Hg₂InKSe₄ (I222, No. 23) / r2SCAN+rVV10 / a-axis electron effective mass: 0.17 m_0 / m_e* along b: 0.32 m_0 / c-axis electron effective mass: 0.45 m_0
scheelite-type AgTcO4 (I41/a) / r2SCAN meta-GGA / m_e* in the ab plane: 1.2 m_0 / c-axis electron effective mass: 2.2 m_0
AsSr (Pbca, No. 61) / r2SCAN+rVV10 / c-axis electron effective mass: 0.34 m_0 / a-axis electron effective mass: 0.35 m_0 / m_e* along b: 0.73 m_0
Bi₂NdS₆Tl₃ (C2/m, No. 12) / r2SCAN+rVV10 / m_e* at 7° from [101̄]: 0.16 m_0 / m_e* along b: 0.35 m_0 / m_e* at 12° from [101]: 0.37 m_0
Fr₂S₂SeV (C2/m, No. 12) / r2SCAN+rVV10 / electron effective mass in a direction tilted 8 degrees from the perpendicular to the ab plane: 3.5 m_0 / conduction-band effective mass at 8° from the a axis: 7.0 m_0 / m_e* along b: 14 m_0
AgGaGeS4 (I-4) / r2SCAN meta-GGA / m_e* in the ab plane: 0.31 m_0 / c-axis electron effective mass: 0.41 m_0
CrIn₃O₆ (R3̄, No. 148) / r2SCAN+U / m_e* in the ab plane: 0.28 m_0 / c-axis electron effective mass: 0.29 m_0
H₉KNaRe (Pnma, No. 62) / r2SCAN meta-GGA / m_e* along b: 1.6 m_0 / c-axis electron effective mass: 5.2 m_0 / a-axis electron effective mass: 6.0 m_0
Ca₂O₁₀RbTa₃ (P4/mmm, No. 123) / r2SCAN meta-GGA / m_e* in the ab plane: 0.30 m_0
C22H32N4O4 (P-1) / r2SCAN+rVV10 / electron effective mass m* along a direction tilted 3° from the reciprocal axis a*: 1.2 m_0 / effective electron mass at 2° to the b* axis: 5.3 m_0 / effective mass of electrons at an angle of 3° to the crystallographic c axis: 13 m_0
AgBr₆IK (P1, No. 1) / r2SCAN+rVV10 / effective mass of electrons in the [11̄0] direction: 0.19 m_0 / m_e* at 24° from [110]: 31 m_0 / electron effective mass in a direction tilted 13 degrees from the perpendicular to the ab plane: 38 m_0
AgAl₂B₂O₇ (C2, No. 5) / r2SCAN meta-GGA / effective mass of electrons at an angle of 6° to the crystallographic c axis: 4.9 m_0 / m_e* along b: 6.0 m_0 / electron effective mass m* along a direction tilted 6° from the reciprocal axis a*: 21 m_0
Ho(C₂O₄)F·4H₂O (C2/c, No. 15) / r2SCAN+rVV10 / electron effective mass m* along a direction tilted 2° from the reciprocal axis a*: 19 m_0 / m_e* along b: 25 m_0 / effective mass of electrons at an angle of 2° to the crystallographic c axis: 44 m_0
NaEu(C2O4)(SO3)·3H2O (P-1) / r2SCAN+rVV10 / electron effective mass in a direction tilted 16 degrees from the perpendicular to the ab plane: 9.2 m_0 / m_e* at 5° from [11̄0]: 22 m_0
Bi₂ErS₆Tl₃ (C2/m, No. 12) / r2SCAN+rVV10 / m_e* at 10° from [101̄]: 0.23 m_0 / m_e* at 16° from [101]: 0.33 m_0 / m_e* along b: 0.34 m_0
C₇H₆Br₂N₄Zn (P2₁/c, No. 14) / r2SCAN+rVV10 / electron effective mass in a direction tilted 12 degrees from the perpendicular to the ab plane: 10 m_0 / m_e* along b: 16 m_0 / conduction-band effective mass at 12° from the a axis: 33 m_0